DFT results

Formula  Case  Theory  Result
second intermediate state on the reaction path for Si–O bond rupture by H$_{3}$PO$_{4}$ in water-solvated SiF$_{3}$-OSi(OH)F$_{2}$ (cluster model for SiO$_{2}$)  3 further explicit waters, etchant at 1 mol/L, associative path; at this point: adduct  ωB97M-V/SMD//B3LYP-D4  Wiberg bond order between the central Si and the leaving O 0.55; intrinsic atomic orbital partial charge on the central silicon atom 1.96 e; leaving-oxygen IAO charge -1.03 e
the second transition state in the aqueous cleavage of the Si-O bond of SiF3-OSiH3 (a cluster model of SiO2) by water (helped by NH4⁺)  3 further explicit waters, etchant at 1 mol/L, associative path; at this point: H transfer  ωB97M-V/SMD//B3LYP-D4  Wiberg bond order between the central Si and the leaving O 0.70; intrinsic atomic orbital partial charge on the central silicon atom 2.02 e; leaving-oxygen IAO charge -1.03 e
the second intermediate in the aqueous cleavage of the Si-O bond of Si(OSiH3)3-OH (a cluster model of SiO2) by HF with H3PO4  3 further explicit waters, etchant at 1 mol/L, its parts already together, associative path; at this point: adduct  ωB97M-V/SMD//B3LYP-D4  Wiberg bond order between the central Si and the leaving O 0.72; intrinsic atomic orbital partial charge on the central silicon atom 1.92 e; leaving-oxygen IAO charge -0.86 e; new-bond Si–F Wiberg index 0.52
second intermediate in the aqueous cleavage of the Si-O bond of Si(OSiH3)3-OSiH3 (a cluster model of SiO2) by water  3 further explicit waters, in pure water, associative path; at this point: adduct  ωB97M-V/SMD//B3LYP-D4  Wiberg bond order between the central Si and the leaving O 0.48; intrinsic atomic orbital partial charge on the central silicon atom 1.85 e; leaving-oxygen IAO charge -0.97 e
the second transition state in the aqueous cleavage of the Si-O bond of Si(OSiH3)2F-OSiH3 (a cluster model of SiO2) by water (helped by ethylenediamine)  3 further explicit waters, etchant at 1 mol/L, associative path; at this point: H transfer  ωB97M-V/SMD//B3LYP-D4  Wiberg bond order between the central Si and the leaving O 0.47; intrinsic atomic orbital partial charge on the central silicon atom 1.87 e; leaving-oxygen IAO charge -1.01 e
the fourth transition state in the aqueous cleavage of the Si-O bond of SiH2(OH)-OSiH3 (a cluster model of hydrogen silsesquioxane) by HF with H3O⁺  3 further explicit waters, etchant at 1 mol/L, its parts already together, associative path; at this point: Si-O breaks  ωB97M-V/SMD//B3LYP-D4  Wiberg bond order between the central Si and the leaving O 0.12; intrinsic atomic orbital partial charge on the central silicon atom 1.44 e; leaving-oxygen IAO charge -0.90 e
second transition state in the aqueous cleavage of the Si-O bond of Si(OH)3-OH by water (helped by H3PO4)  3 further explicit waters, etchant at 1 mol/L, associative path; at this point: H transfer  ωB97M-V/SMD//B3LYP-D4  Wiberg bond order between the central Si and the leaving O 0.39; intrinsic atomic orbital partial charge on the central silicon atom 1.89 e; leaving-oxygen IAO charge -0.70 e
the third transition state in the aqueous cleavage of the Si-O bond of Si(CH2SiH3)(OH)2-OSiH3 (a cluster model of a low-k film or a silane's monolayer) by HF with H3O⁺  3 further explicit waters, etchant at 1 mol/L, its parts already together, associative path; at this point: H transfer  ωB97M-V/SMD//B3LYP-D4  Wiberg bond order between the central Si and the leaving O 0.46; intrinsic atomic orbital partial charge on the central silicon atom 1.84 e; leaving-oxygen IAO charge -0.94 e
the third transition state in the aqueous cleavage of the Si-O bond of Si(OSiH3)F2-OSiH3 (a cluster model of SiO2) by water (helped by F⁻)  3 further explicit waters, etchant at 1 mol/L, associative path; at this point: Si-O breaks and H transfer  ωB97M-V/SMD//B3LYP-D4  Wiberg bond order between the central Si and the leaving O 0.20; intrinsic atomic orbital partial charge on the central silicon atom 2.00 e; leaving-oxygen IAO charge -0.89 e
the second intermediate in the aqueous cleavage of the Si-O bond of Si(OH)3-OSiH3 (a cluster model of SiO2) by water (helped by H3PO4)  3 further explicit waters, etchant at 1 mol/L, associative path; at this point: adduct  ωB97M-V/SMD//B3LYP-D4  Wiberg bond order between the central Si and the leaving O 0.50; intrinsic atomic orbital partial charge on the central silicon atom 1.86 e; leaving-oxygen IAO charge -0.99 e
fourth transition state in the aqueous cleavage of the Si-O bond of Si(NH2)3-OSiH3 (a cluster model of silicon oxynitride) by water  3 further explicit waters, in pure water, associative path; at this point: Si-O forms  ωB97M-V/SMD//B3LYP-D4  Wiberg bond order between the central Si and the leaving O 0.63; intrinsic atomic orbital partial charge on the central silicon atom 1.76 e; leaving-oxygen IAO charge -1.03 e; Wiberg bond index of the forming Si–O bond 0.15
the second transition state in the aqueous cleavage of the Si-O bond of Si(CH3)(OH)2-OSi(OH)3 (a cluster model of a low-k organosilicate) by water  3 further explicit waters, in pure water, associative path; at this point: Si-O breaks and H transfer  ωB97M-V/SMD//B3LYP-D4  Wiberg bond order between the central Si and the leaving O 0.34; intrinsic atomic orbital partial charge on the central silicon atom 1.78 e; leaving-oxygen IAO charge -0.96 e
second transition state in the aqueous cleavage of the Si-O bond of Si(CH3)2(CH2OC(O)(C(CH3)(=CH2)))-OCH3 by OH⁻  3 further explicit waters, etchant at 1 mol/L, associative path; at this point: Si-O breaks  ωB97M-V/SMD//B3LYP-D4  Wiberg bond order between the central Si and the leaving O 0.16; intrinsic atomic orbital partial charge on the central silicon atom 1.52 e; leaving-oxygen IAO charge -0.72 e
intermediate in the aqueous cleavage of the Si-O bond of SiF3-OPO(OH)2 (a cluster model of phosphosilicate glass) by OH⁻  3 further explicit waters, etchant at 1 mol/L, associative path; at this point: adduct  ωB97M-V/SMD//B3LYP-D4  Wiberg bond order between the central Si and the leaving O 0.52; intrinsic atomic orbital partial charge on the central silicon atom 2.02 e; leaving-oxygen IAO charge -1.00 e
first intermediate in the aqueous cleavage of the Si-O bond of Si(OSiH3)3-OH (a cluster model of SiO2) by F⁻ with NH4⁺  3 further explicit waters, etchant at 1 mol/L, its parts already together, associative path; at this point: adduct  ωB97M-V/SMD//B3LYP-D4  Wiberg bond order between the central Si and the leaving O 0.69; intrinsic atomic orbital partial charge on the central silicon atom 1.89 e; leaving-oxygen IAO charge -0.88 e; new-bond Si–F Wiberg index 0.45
second transition state in the aqueous cleavage of the Si-O bond of Si(CH3)2F-OSiH3 (a cluster model of a low-k organosilicate) by water  3 further explicit waters, in pure water, associative path; at this point: Si-O breaks and H transfer  ωB97M-V/SMD//B3LYP-D4  Wiberg bond order between the central Si and the leaving O 0.38; intrinsic atomic orbital partial charge on the central silicon atom 1.71 e; leaving-oxygen IAO charge -0.96 e
second transition state in the aqueous cleavage of the Si-O bond of SiF3-OH by water  3 further explicit waters, in pure water, associative path; at this point: H transfer  ωB97M-V/SMD//B3LYP-D4  Wiberg bond order between the central Si and the leaving O 0.73; intrinsic atomic orbital partial charge on the central silicon atom 2.02 e; leaving-oxygen IAO charge -0.92 e
second intermediate in the aqueous cleavage of the Si-O bond of Si(CH3)(OH)2-OSiH3 (a cluster model of a low-k organosilicate) by HF  3 further explicit waters, etchant at 1 mol/L, associative path; at this point: adduct  ωB97M-V/SMD//B3LYP-D4  Wiberg bond order between the central Si and the leaving O 0.31; intrinsic atomic orbital partial charge on the central silicon atom 1.84 e; leaving-oxygen IAO charge -0.85 e; new-bond Si–F Wiberg index 0.52
second transition state in the aqueous cleavage of the Si-O bond of Si(CH=CH2)(OH)2-OSiH3 (a cluster model of a low-k film or a silane's monolayer) by H3PO4  3 further explicit waters, etchant at 1 mol/L, associative path; at this point: H transfer  ωB97M-V/SMD//B3LYP-D4  Wiberg bond order between the central Si and the leaving O 0.45; intrinsic atomic orbital partial charge on the central silicon atom 1.75 e; leaving-oxygen IAO charge -0.93 e
first transition state in the aqueous cleavage of the Si-O bond of Si(OSiH3)2(OH)-OSiH3 (a cluster model of SiO2) by water (helped by acetic acid)  3 further explicit waters, etchant at 1 mol/L, associative path; at this point: Si-O forms  ωB97M-V/SMD//B3LYP-D4  Wiberg bond order between the central Si and the leaving O 0.60; intrinsic atomic orbital partial charge on the central silicon atom 1.88 e; leaving-oxygen IAO charge -1.00 e; Wiberg bond index of the forming Si–O bond 0.23
second transition state in the aqueous cleavage of the Si-O bond of SiF3-OSi(CH3)3 (a cluster model of a silylated oxide or low-k film) by F⁻  3 further explicit waters, etchant at 1 mol/L, associative path; at this point: Si-O forms  ωB97M-V/SMD//B3LYP-D4  Wiberg bond order between the central Si and the leaving O 0.70; intrinsic atomic orbital partial charge on the central silicon atom 2.02 e; leaving-oxygen IAO charge -1.02 e; Wiberg bond index of the forming Si–O bond 0.06
Si(OH)$_{3}$-OSi(OH)$_{3}$ cluster model of SiO$_{2}$ at the second transition state of Si–O bond hydrolysis by liquid water  3 further explicit waters, in pure water, associative path; at this point: Si-O breaks and H transfer  ωB97M-V/SMD//B3LYP-D4  Wiberg bond order between the central Si and the leaving O 0.41; intrinsic atomic orbital partial charge on the central silicon atom 1.87 e; leaving-oxygen IAO charge -0.95 e
intermediate in the aqueous cleavage of the Si-O bond of Si(OH)3-OSi(OH)3 (a cluster model of SiO2) by water (helped by NH3)  3 further explicit waters, etchant at 1 mol/L, associative path; at this point: adduct  ωB97M-V/SMD//B3LYP-D4  Wiberg bond order between the central Si and the leaving O 0.63; intrinsic atomic orbital partial charge on the central silicon atom 1.86 e; leaving-oxygen IAO charge -1.03 e
third transition state in the aqueous cleavage of the Si-O bond of SiF-O at a corner of the cube Si8O12, whose other corners bear H (a cluster model of SiO2) by water  3 further explicit waters, in pure water, associative path; at this point: Si-O breaks and H transfer  ωB97M-V/SMD//B3LYP-D4  Wiberg bond order between the central Si and the leaving O 0.38; intrinsic atomic orbital partial charge on the central silicon atom 1.93 e; leaving-oxygen IAO charge -0.90 e